DFT results

Al₂O₃/GaN(0001) with Ga_Al near the interface, 1.1 Å inside the a-Al₂O₃ layer, measured from interface 2 with the N-face (0001̄) of GaN, site bonded to 1 N atoms and 4 O atoms; HSE06 (remark: one site in one model; one charge is only metastable; this method missed its lab check; includes rebonding); position of the vertical +1 → 0 level above the top of the valence band of GaN 1.44 eV; relaxation energy after the vertical transition from charge +1 to 0 1.46 eV; mass-weighted structural difference between the equilibrium geometries in charge states +1 and 0 4.9 amu^½ Å